Computed values

crystal, symmetry, system, functional, volume [Å³/atom]
ordered Sr₀.₅Ca₀.₅PbTe₂, #74, ordered Imma structure with 62% unlike-atom pairs, PBEsol, 33.7